Ru(CO)4 on Ru(0001) with 10.1 preadsorbed O atoms per nm², 1.59 nm² cell / optB88-vdW//rev-vdW-DF2 (remark: the same calculation in rev-vdW-DF2 missed its lab check on clean surfaces; a ligand is bound by another atom than usual) / binding energy to the surface (negative if bound): -2.60 eV
MoCp2Cl2 adsorbed on Mo(110) precovered with 14.3 Zn per nm², 1.75 nm² cell / optB88-vdW//rev-vdW-DF2 (remark: the same calculation in rev-vdW-DF2 missed its lab check on clean surfaces) / binding energy to the surface (negative if bound): -1.37 eV